{"formula": "NV⁻ in diamond with cap Si and side Si at (+1, +0.5, 0)% strain", "xc": "Our DFT code (PBE, 216 sites)", "zero-field splitting parameter D [MHz]": 2182, "rhombic zero-field splitting parameter E [MHz]": 43.9, "electron–nuclear dipolar coupling b for the ¹³C nucleus at C1 [MHz]": 22.1}
{"formula": "VV⁰ in 3C-SiC with side Ge and back Sn at (+1.5, −2, +1)% strain", "xc": "VASP (PBE)", "zero-field splitting parameter D [MHz]": 1726, "rhombic zero-field splitting parameter E [MHz]": 139}